Calculations on USe2Cl2 (C2/m) with r2SCAN+rVV10 yield a density of 5.54 g/cm³, an energy above competing phases of -12 meV/atom and a cohesive energy of 4.41 eV/atom.